{"compound": "rock-salt ScN", "space_group": "Fm-3m", "method": "LDA (VWN)", "density of states within about 0.2 eV of the Fermi level [states/eV per atom]": 0.032}
{"compound": "MnP-type nickel monosilicide", "space_group": "Pnma, orthorhombic", "system": "under an applied pressure of 2 GPa", "method": "DFT (PBEsol)", "density of states within about 0.2 eV of the Fermi level [states/eV per atom]": 0.236}
{"compound": "ZrO2", "space_group": "P42/nmc", "system": "+2% uniaxial strain along [001]", "lab value": "unstrained ZrO2 (tetragonal, P42/nmc): a = 5.11 Å (face-centred fluorite-type cell), density 6.1 g/cm³ (high-temperature form)", "method": "DFT (PBEsol)", "lattice constant a [Å]": 3.578, "lattice constant c [Å]": 5.282, "density [g/cm³]": 6.054, "mean distance to the nearest neighbour [Å]": 2.066, "shortest distance from Zr to its first shell of neighbours [Å]": 2.066, "longest distance from Zr to its first shell of neighbours [Å]": 2.066}
{"compound": "MoS2 (molybdenum disulfide)", "system": "two-dimensional crystal, ε_biax = -1% in plane", "method": "DFT-LDA", "calculated band gap [eV]": 0.00}